When eta-AuSn₄ (space group Ccce, orthorhombic) (+3.6% uniaxial strain along [100], other dimensions held) is calculated with revTPSS, the computed band gap is 0.00 eV.
When Pt₂NiZn (space group Pmmm, orthorhombic) (spins alternating (001) planes) is calculated with DFT (PBEsol), the magnetic moment is 0.00 μB/atom.